First-principles data

We ran r²SCAN on Cs$_2$TiGe$_3$O$_9$ (P6$_3$/m, No. 176) and found that its Cs root mean square displacement (1D RMSD) at 298 K is 0.116 Å, its Ti root mean square displacement (1D RMSD) at 298 K is 0.072 Å, its Ge root mean square displacement (1D RMSD) at 298 K is 0.072 Å and its O root mean square displacement (1D RMSD) at 298 K is 0.110 Å.